Calculated properties

compound  system  theory  Bader charge of Ru (ground state) [e]  Bader charge of Ru (with the core hole, counting its charge) [e]
(2×2)-O/Ru(0001) (0.25 ML, hcp hollow)  surface Ru atom (bonded to H and 9 Ru, and to C of the adsorbate; 1.1 Å below the adsorbate-free surface's top heavy atom) beside intact adsorbed CoCp2, coverage 0.99 × 10¹⁴ cm⁻²  r2SCAN on r2SCAN+rVV10 geometries  0.03  -0.26
clean (110)-oriented RuAl surface  surface Ru atom (bonded to 6 Al and 4 Ru, and to 2 C of the adsorbate; 0.2 Å above the adsorbate-free surface's top heavy atom) beside intact adsorbed tricarbonyl(1,3-cyclohexadiene)ruthenium, coverage 1.00 × 10¹⁴ cm⁻²  r2SCAN on r2SCAN+rVV10 geometries  -1.00  -0.99